Calculations on pašavaite (Pd3Pb2Te2) with r2SCAN meta-GGA yield a R(450 nm) of 51 %, a R(550 nm) of 47 %, a R(633 nm) of 48 % and a R(650 nm) of 48 %.
Calculations on the Sc-Hf-Al compound ScHf2Al9 (P4/mmm, #123) with r2SCAN meta-GGA yield a R(450 nm) of 53 %, a R(550 nm) of 51 %, a R(633 nm) of 47 % and a R(650 nm) of 47 %.
With r2SCAN meta-GGA, we obtain for Li2CaMg10 (Fmmm) a R(450 nm) of 82 %, a R(550 nm) of 82 %, a R(633 nm) of 82 % and a R(650 nm) of 82 %.
With r2SCAN+U, we obtain for ScV2O4 (scandium vanadium oxide) (I4_1/amd, #141) a R(450 nm) of 18 %, a R(550 nm) of 15 %, a R(633 nm) of 13 % and a R(650 nm) of 13 %.
Calculations on the Ba-Ag-Zn-Sn compound Ba2AgZnSn2 (P-6m2, #187) with r2SCAN meta-GGA yield a R(450 nm) of 27 %, a R(550 nm) of 49 %, a R(633 nm) of 51 % and a R(650 nm) of 50 %.
With r2SCAN+rVV10, we obtain for RhSbTe4 (P2/m, #10) a R(450 nm) of 65 %, a R(550 nm) of 64 %, a R(633 nm) of 62 % and a R(650 nm) of 62 %.
Calculations on the Y-Ir-Al compound YIr3Al2 (P6/mmm, #191) with r2SCAN meta-GGA yield a R(450 nm) of 56 %, a R(550 nm) of 60 %, a R(633 nm) of 56 % and a R(650 nm) of 56 %.
With r2SCAN meta-GGA, we obtain for CoBe2 (Cmcm) a R(450 nm) of 50 %, a R(550 nm) of 52 %, a R(633 nm) of 51 % and a R(650 nm) of 50 %.
With r2SCAN meta-GGA, we obtain for the Sr-Ag-Au compound Sr2Ag3Au (Fmmm, #69) a R(450 nm) of 59 %, a R(550 nm) of 59 %, a R(633 nm) of 57 % and a R(650 nm) of 56 %.
With r2SCAN meta-GGA, we obtain for Sr2Pt4AuSi3 (strontium platinum gold silicide) (P-4m2, #115) a R(450 nm) of 53 %, a R(550 nm) of 52 %, a R(633 nm) of 59 % and a R(650 nm) of 60 %.
With r2SCAN+rVV10, we obtain for La2C (lanthanum carbide) (Cmce, #64) a R(450 nm) of 49 %, a R(550 nm) of 46 %, a R(633 nm) of 45 % and a R(650 nm) of 44 %.
Calculations on Pd4Pt2B (Fddd) with r2SCAN meta-GGA yield a R(450 nm) of 58 %, a R(550 nm) of 63 %, a R(633 nm) of 66 % and a R(650 nm) of 67 %.
With r2SCAN meta-GGA, we obtain for the Rh-Zn compound Rh5Zn3 (Cmmm, #65) a R(450 nm) of 60 %, a R(550 nm) of 68 %, a R(633 nm) of 70 % and a R(650 nm) of 70 %.
With r2SCAN+rVV10, we obtain for Y2AlTe (yttrium aluminum telluride) (Cmcm, #63) a R(450 nm) of 31 %, a R(550 nm) of 38 %, a R(633 nm) of 44 % and a R(650 nm) of 45 %.
Calculations on the Ni-Ga compound Ni3Ga2 (R-3m, #166) with r2SCAN meta-GGA yield a R(450 nm) of 36 %, a R(550 nm) of 44 %, a R(633 nm) of 54 % and a R(650 nm) of 55 %.
With r2SCAN meta-GGA, we obtain for the V-Ni-Al compound VNiAl2 (P4/mmm, #123) a R(450 nm) of 52 %, a R(550 nm) of 60 %, a R(633 nm) of 56 % and a R(650 nm) of 56 %.
Calculations on MgZr3NiIr2Al2 (Amm2, #38) with r2SCAN meta-GGA yield a R(450 nm) of 52 %, a R(550 nm) of 57 %, a R(633 nm) of 57 % and a R(650 nm) of 57 %.
With r2SCAN meta-GGA, we obtain for Cu2Ge (copper germanide) (I4/mmm, #139) a R(450 nm) of 58 %, a R(550 nm) of 61 %, a R(633 nm) of 63 % and a R(650 nm) of 64 %.
Calculations on CaPd4ZnSn2 (R-3m) with r2SCAN meta-GGA yield a R(450 nm) of 39 %, a R(550 nm) of 47 %, a R(633 nm) of 65 % and a R(650 nm) of 67 %.
Calculations on the Gd-Zn-Ga compound GdZnGa (P6_3/mmc, #194) with r2SCAN meta-GGA yield a R(450 nm) of 44 %, a R(550 nm) of 46 %, a R(633 nm) of 52 % and a R(650 nm) of 53 %.
With r2SCAN meta-GGA, we obtain for the Ba-La-Mg-Co compound BaLa2MgCo (P4/mmm, #123) a R(450 nm) of 57 %, a R(550 nm) of 53 %, a R(633 nm) of 57 % and a R(650 nm) of 59 %.
Calculations on the Sr-Au-Ga compound Sr2Au3Ga (Fmmm, #69) with r2SCAN meta-GGA yield a R(450 nm) of 56 %, a R(550 nm) of 55 %, a R(633 nm) of 56 % and a R(650 nm) of 56 %.
With r2SCAN meta-GGA, we obtain for the Sc-Pd-Al compound ScPd8Al2 (Immm, #71) a R(450 nm) of 56 %, a R(550 nm) of 53 %, a R(633 nm) of 56 % and a R(650 nm) of 57 %.
With r2SCAN meta-GGA, we obtain for SrYPt2 (P4/mmm) a R(450 nm) of 47 %, a R(550 nm) of 52 %, a R(633 nm) of 53 % and a R(650 nm) of 54 %.